DFT results

[MACE-MPA-0 (machine-learned potential)] tetragonal Pt₂Ni₂GeSi (#99), neutral Ge on the Ni site (Ge_Ni), 24-atom cell, μi = μi(pure element): defect formation enthalpy ΔHf = 1.95 eV
[DFT (LDA)] Hf4InTe8 (R-3m), neutral Te interstitial, 52-atom cell, from the pure elements (remark: doubtful: it includes the strain energy of another functional's geometry): defect formation enthalpy ΔHf = 0.68 eV
[DFT-PBEsol] tetragonal LiCaUF₈ (#82), neutral interstitial H atom (Hᵢ), 33-atom cell, μi = μi(pure element): defect formation enthalpy ΔHf = -0.39 eV
[DFT-r2SCAN] NbV2C2 (R-3m), neutral C vacancy, 35-atom cell, from the pure elements: defect formation enthalpy ΔHf = 1.65 eV
[DFT-r2SCAN] trigonal WMoSi₄C₆ (#156), neutral C monovacancy (V_C) (site 2 of 6), 48-atom cell, μi = μi(pure element): defect formation enthalpy ΔHf = 2.30 eV
[PET-OMat-S (machine-learned potential)] monoclinic CsAlTe₃ (#14), neutral interstitial Ar atom (Arᵢ), 40-atom cell, μi = μi(pure element): defect formation enthalpy ΔHf = 0.45 eV
[MACE-MPA-0 (machine-learned potential)] hexagonal TiNbCN (#187), neutral N on the C site (N_C) (next to 4 Nb and 1 Ti), 36-atom cell, μi = μi(pure element): defect formation enthalpy ΔHf = -1.35 eV
[optB86b-vdW] orthorhombic GeSi₂ (#53), neutral Ge self-interstitial (Geᵢ), 24-site supercell, μ_Si at the Si-rich limit (remark: doubtful: it includes the strain energy of another functional's geometry): defect formation enthalpy ΔHf = 3.46 eV
[SevenNet-l3i5+D3(BJ) (machine-learned potential)] orthorhombic In₇GaP₈ (#42), neutral P on the In site (P_In) (site 1 of 3), 32-atom cell, μi = μi(pure element): defect formation enthalpy ΔHf = 1.44 eV
[optB86b-vdW] orthorhombic In₃AlAs₃Sb (#25), neutral In monovacancy (V_In) (next to 3 As and 1 Sb), 32-atom cell, μi = μi(pure element) (remark: doubtful: it includes the strain energy of another functional's geometry): defect formation enthalpy ΔHf = 2.66 eV
[r2SCAN+D3(BJ)] tetragonal MgRh₄Zn₂Ge (#123), neutral Ge monovacancy (V_Ge), 32-atom cell, μi = μi(pure element): defect formation enthalpy ΔHf = 4.17 eV
[DFT-r2SCAN] Ti4Cu3Al (P4mm), neutral Ti vacancy (site 4 of 4), 32-atom cell, from the pure elements: defect formation enthalpy ΔHf = 2.79 eV
[DFT-HSE06] tetragonal Sc₄ZrCu (#123), neutral Sc monovacancy (V_Sc) (12-fold site), 24-atom cell, μi = μi(pure element) (remark: doubtful: it includes the strain energy of another functional's geometry): defect formation enthalpy ΔHf = 2.17 eV
[PET-OMAD-S (machine-learned potential)] monoclinic BaIn₄Sb₂ (#12), neutral Sb self-interstitial (Sbᵢ), 28-atom cell, μi = μi(pure element): defect formation enthalpy ΔHf = 0.52 eV
[DFT-HSE06] NiAu7 (Fm-3m), neutral Au interstitial, 32-atom cell, Ni-rich (remark: doubtful: it includes the strain energy of another functional's geometry): defect formation enthalpy ΔHf = 2.33 eV
[DFT-r2SCAN] tetragonal Sc₃BC₃ (#123), neutral C monovacancy (V_C) (next to 6 Sc), 28-atom cell, μi = μi(pure element): defect formation enthalpy ΔHf = 0.97 eV